DFT results

Within r²SCAN+rVV10, ScI3 (scandium triiodide) (R-3) is found to have an isochoric specific heat at 298 K of 0.227 J/(g K).
Within r2SCAN, CoCr2Se4 (C2/m) (at 300 K) is found to have a median free path (heat carriers) of 19 nm, a median speed (heat carriers) of 2.5 km/s and a median lifetime (heat carriers) of 7.1 ps.
CoSc2O4 (Fd-3m) (at 600 K) was studied in r²SCAN+U, where its lattice thermal conductivity equals 8.3 W/(m K), its isotopically pure lattice thermal conductivity equals 8.3 W/(m K), its lattice thermal conductivity in 100 nm grains equals 5.4 W/(m K), its lattice thermal diffusivity equals 2.6 mm²/s, its isochoric heat capacity equals 3.23 MJ/(m³ K) and its heat capacity weighted anharmonic linewidth percent of frequency equals 3.4.
Within r2SCAN, Hf3Ge (P4_2/n) (at 300 K) (remark: metallic, and in good metals electrons carry most of the heat; the lattice part leaves out scattering by electrons, so may be too high) is found to have a lattice thermal conductivity within one 100 nm grain (a) of 1.4 W/(m K), a lattice thermal conductivity within one 100 nm grain (b) of 1.4 W/(m K) and a lattice thermal conductivity within one 100 nm grain (c) of 2.2 W/(m K).
Ac3O4I (P4/mmm) (at 300 K) was studied in r2SCAN, where its median speed (heat carriers along the worst direction) equals 1.5 km/s and its median lifetime (heat carriers along the worst direction) equals 29 ps.
BeCN2 (I-4m2) was studied in r2SCAN, where its rms displacement along one axis at 0 K (Be) equals 0.062 Å, its rms displacement along one axis at 0 K (C) equals 0.054 Å and its rms displacement along one axis at 0 K (N) equals 0.056 Å.
Within r²SCAN with spin–orbit coupling, holes in BiAlAsO6 (P-31c) (remark: The undoped crystal's own electrons and holes change the coefficient by 10 μV/K or more up to 10²¹ per cm³ at 300 K, up to 10²¹ at 600 K and up to 10²¹ at 900 K, and the second set's often at heavier doping and lower temperature too. Those values hang on the overlap, and on giving electrons and holes the same relaxation time. r2SCAN can close a real gap. HSE06 gives these bands no gap) is found to have a Seebeck coefficient at 900 K (doping 1e+18 per cm³) of 12 μV/K, a Seebeck coefficient at 900 K (doping 1e+19 per cm³) of 12 μV/K, a Seebeck coefficient at 900 K (doping 1e+20 per cm³) of 13 μV/K and a Seebeck coefficient at 900 K (doping 1e+21 per cm³) of 16 μV/K.
CuGaSeS (I2_12_12_1) was studied in r²SCAN with spin–orbit coupling (remark: The undoped crystal's own electrons and holes change the coefficient by 10 μV/K or more up to 10¹⁸ per cm³ at 900 K, and the second set's often at heavier doping and lower temperature too. Those values hang on the gap, and on giving electrons and holes the same relaxation time. r2SCAN usually makes a gap too narrow. HSE06 gives these bands a gap of 1.72 eV), where its undoped conductivity over relaxation time (a, 600 K) equals 0.00068 ×10¹⁸ per Ω m s, its undoped conductivity over relaxation time (a, 900 K) equals 0.026 ×10¹⁸ per Ω m s, its undoped conductivity over relaxation time (b, 600 K) equals 0.00062 ×10¹⁸ per Ω m s, its undoped conductivity over relaxation time (b, 900 K) equals 0.024 ×10¹⁸ per Ω m s, its undoped conductivity over relaxation time (c, 600 K) equals 0.00069 ×10¹⁸ per Ω m s and its undoped conductivity over relaxation time (c, 900 K) equals 0.026 ×10¹⁸ per Ω m s.
V5Se4 (C2/m) was studied in r2SCAN, where its mean linear thermal expansion at 300 K equals 13.1 ppm/K, its fully quasi harmonic thermal expansion at 300 K equals 13.9 ppm/K, its electrons part of thermal expansion equals -0.1 ppm/K, its mean Gruneisen parameter at 300 K equals 1.10, its thermal pressure at 300 K equals 2.3 MPa/K and its zero point swelling equals 0.57 % of volume.
Nb3Te2 (I4/mmm) was studied in PBEsol with spin–orbit coupling, where its plasma energy equals 4.1 eV, its root mean square Fermi speed equals 0.53 ×10⁶ m/s, its states of both spins at Fermi level equals 0.51 per eV per atom, its electron phonon coupling lambda equals 0.43, its transport electron phonon coupling equals 0.45 and its phonon energy below which half of the transport coupling lies equals 18 meV.
Within r²SCAN+rVV10, BaMg5Bi4 (P-3m1) is found to have a highest phonon frequency of 269 cm-1, a highest longitudinal phonon frequency at gamma of 242 cm-1, a mean phonon frequency of 129 cm-1, a Debye temperature of the mean phonon frequency of 248 K, a widest phonon gap of 0 cm-1 and a zero point energy of 24.1 meV/atom.
SrNi2Fe(PO4)3 (Imma) was studied in r²SCAN+U and PBEsol+U, where its highest polar longitudinal frequency equals 1173 cm-1.
Within HSE06 with spin–orbit coupling, holes in TiFe (Pm-3m) is found to have a Seebeck coefficient at 600 K (doping 1e+18 per cm³) of 5 μV/K, a Seebeck coefficient at 600 K (doping 1e+19 per cm³) of 5 μV/K, a Seebeck coefficient at 600 K (doping 1e+20 per cm³) of 5 μV/K and a Seebeck coefficient at 600 K (doping 1e+21 per cm³) of 8 μV/K.
Within r²SCAN with spin–orbit coupling, holes in MoSi2-type OsAl2 (remark: The undoped crystal's own electrons and holes change the coefficient by 10 μV/K or more up to 10¹⁸ per cm³ at 600 K and up to 10¹⁹ at 900 K, and the second set's often at heavier doping and lower temperature too. Those values hang on the gap, and on giving electrons and holes the same relaxation time. HSE06 gives these bands a gap of 1.05 eV) is found to have a Seebeck coefficient at 600 K (doping 1e+18 per cm³) of 427 μV/K, a Seebeck coefficient at 600 K (doping 1e+19 per cm³) of 345 μV/K, a Seebeck coefficient at 600 K (doping 1e+20 per cm³) of 168 μV/K and a Seebeck coefficient at 600 K (doping 1e+21 per cm³) of 81 μV/K.
Within r2SCAN, CuGaSiSe4 (I-4) is found to have a nearest neighbours (Si–Se) of 2.29 Å, a nearest neighbours (Cu–Se) of 2.42 Å and a nearest neighbours (Ga–Se) of 2.43 Å.
ordered Mg2Sn0.5Si0.5 (R-3m) was studied in r2SCAN, where its vibrational free energy (50 K) equals 36 meV/atom, its vibrational free energy (100 K) equals 33 meV/atom, its vibrational free energy (200 K) equals 18 meV/atom, its vibrational free energy (298 K) equals -8 meV/atom, its vibrational free energy (600 K) equals -129 meV/atom and its vibrational free energy (1000 K) equals -349 meV/atom.